DFT results

Calculations on an inhibitor layer of 1,2,4-triazole (bound by triazole → C2H3N3*) on bare (110) face of molybdenum (surface cell area 1.54 nm², 0.7 molecules nm⁻²) with r2SCAN+rVV10 yield a mean interatomic distance of the C-Mo bonds to the surface of 2.48 Å, a mean interatomic distance of the N-Mo bonds to the surface of 2.13 Å, a mean fragment charge (Bader) for the largest adsorbed piece of a molecule of -1.94 e and a change in cell dipole moment relative to the uninhibited surface, positive with the positive end outward of 0.30 e Å.